CaSi3 [I4/mmm, No. 139], scandium atom occupying a calcium lattice site (17-fold site), on 1 of 16 sublattice sites by DFT (r2SCAN) -> DOS within ~0.4 eV of EF 0.319 states/eV per atom
Sc5Co4Sn [P4/mmm, No. 123], (110) slab, 8.7 Å slab by HSE12s (remark: doubtful) -> maximum local spin moment 1.779 μB
VRu3Ge2 [P4/mmm, No. 123] by HSE12 -> magnetic moment 0.17 Bohr magnetons per atom
CaIrGa4 [Pmma, No. 51], mercury atom occupying a gallium lattice site (next to 2 Ca, 8 Ga and 2 Ir), on 1 of 16 sublattice sites by DFT (PBEsol) -> DOS within ~0.4 eV of EF 0.304 states/eV per atom
Ca4PBr5 [C2/m, No. 12], germanium atom occupying a phosphorus lattice site, on 1 of 4 sublattice sites by DD-r2SCANH -> computed widest gap in the density of states around EF 2.379 eV, computed E_gap (HOMO-LUMO) 2.379 eV, net spin magnetization integrated over the cell 1 μB, maximum local spin moment 0.441 μB
CaMgF4 [P4/mmm, No. 123] by DFT (PBEsol) -> reciprocal of the direction-averaged inverse hole effective mass 1.903 mₑ, ΔE_mix vs. Fm-3m CaF2 and Fm-3m MgF2 41.25 meV/atom
Fr2Na3Br5 [C2/m, No. 12], (010) slab, 9.3 Å slab by r2SCAN+rVV10 -> CBM depth below vacuum 1.79 eV
CoPdNi4 [P3m1], (11-20) surface, 5.1 Å film by hybrid DFT (HSE06) (remark: doubtful: the run may have ended in a false, metastable or unconverged electronic or spin state) -> DOS within ~0.2 eV of EF 0.292 states/eV per atom, spin polarisation of the electronic states near the Fermi level -27.30 %, maximum local spin moment 2.247 μB